Simulation summary

DFT-PBEsol predicts that In₂Mn (P4/mmm, #123) has a volume of 20 Å^3/atom.